Within DFT-r2SCAN, a two-dimensional crystal of GaS (+3% in-plane biaxial strain) is found to have a lowest optical phonon frequency at Γ (imaginary shown as negative) of 72.70 1/cm.

Sr3CrN3 [P63/m] was studied in vdW-DF-cx, where its DOS within ~0.4 eV of E_F equals 0.275 states/eV per atom.

Within DFT-PBEsol, ordered Ge₀.₅Sn₀.₅O₂ [I4₁md] is found to have a theoretical E_g of 0.7 eV.

Within LAK, AuInN₂Sr₄ [Amm2] is found to have a DOS within ~0.2 eV of E_F of 0.198 states/eV per atom.

InSc3O6 [R3] (-1% biaxial strain in the (0001) plane) was studied in PET-OMAD-S+D3(BJ) (machine-learned potential), where its atomic volume equals 12 Å³/atom.

Within HSE06@PBE, a sheet of Ga2SeS (+2% biaxial strain in its plane) (remark: doubtful) is found to have an E_vac − E_CBM of 3.9 eV.

Within DFT-PBEsol, Cu2CdSnTe2S2 [Fmm2] (+3% biaxial strain in the (001) plane) is found to have an atomic volume of 25 Å³/atom.

AgSeTeY [R3m] was studied in PET-OMat-S+D3(BJ) (machine-learned potential), where its lowest optical phonon frequency at Γ (imaginary shown as negative) equals 56.21 1/cm.

Ba₃O₉SrTa₂ [P3̄m1] ((112̄0) plane strained biaxially by -0.8%) was studied in DFT-PBEsol, where its ΔE vs. the undeformed cell equals 1.104 meV/atom and its average in-plane stress (tensile positive) equals -1.454 GPa.

Pb₅Si₂Sn [P3m1] was studied in r²SCAN+SOC, where its DOS within ~0.2 eV of E_F equals 0.200 states/eV per atom.

WMoS3Se [Cm] (+6.75% shear strain between [001] and [010]) was studied in PBE+D3(BJ), where its lowest optical phonon frequency at Γ (imaginary shown as negative) equals 131.5 1/cm.

ordered Ge₁.₅Si₀.₅C [P3m1] was studied in revTPSS (remark: doubtful: it includes the strain energy of another functional's geometry), where its formation energy from the elements equals 1.2 eV per atom.

Within WC, Ag2PbO2 [C2/c] (-2% uniaxial strain along [100]) is found to have a ΔE vs. the undeformed cell of 0.745 meV/atom and a σ (uniaxial, tension positive) of -0.686 GPa.

Within r²SCAN+rVV10, Mn7FeNi8 [Fmmm] is found to have a magnetic moment of 2.3 μB per atom.

Within DFT-PBEsol, CaZnPt2F12 [P-1] is found to have a formation energy from the elements of -2.1 eV per atom.

Within PBE+D3(BJ), BiINb [P3m1] is found to have an atomic volume of 27 Å³/atom.